EAM (force field) predicts that NiPt4Co in P4/mmm (uniaxial [100] strain of +2.25%) has a cell volume per atom of 13.6 Å³/atom.

HSEsol gives CuAg2 in P4/nmm a cell volume per atom of 15.1 Å³/atom.

SevenNet-0 (machine-learned potential) predicts that SnZn2O4 in I-42d has a cell volume per atom of 13.7 Å³/atom.

SevenNet-l3i5 (machine-learned potential) gives CoLu in P2_1/m (remark: doubtful: it relaxed to a cell whose proportions differ from the given one's by over 8%) a cell volume per atom of 18.3 Å³/atom.

HISS gives B19 RhMo in Pmma a cell volume per atom of 14.1 Å³/atom.

r2SCAN+rVV10 gives ScSeCl in Pmmn a cell volume per atom of 24.7 Å³/atom.

HISS+SOC gives PbZn3Se4 in P-43m a cell volume per atom of 26.4 Å³/atom.

rigid-ion Morse (force field) gives ordered Sn0.5Ge0.5O2 in Pmmm (uniaxial [100] strain of +3%) a cell volume per atom of 10.8 Å³/atom.